Computed values

Pd diffusion in bulk Rh by RPBE (remark: the same calculation in r2SCAN missed its lab check) → relative energy of substitutional Pd, referenced to the most stable Pd state there 0.00 eV, E(Pd_Rh + V_Rh pair) − E(most stable Pd state there) 1.60 eV
in-plane Pd diffusion at the Cu(111)/TiN(111) coincidence interface (N-terminated TiN), near-coincidence 4:3 cell, rotated through 30°, TiN layer under -2.4% and -2.4% in-plane strain by r2SCAN (remark: this method missed its lab check; an idealized interface) → relative energy of substitutional Pd, referenced to the most stable Pd state there 0.00 eV, E(Pd_Cu + V_Cu pair) − E(most stable Pd state there) 0.25 eV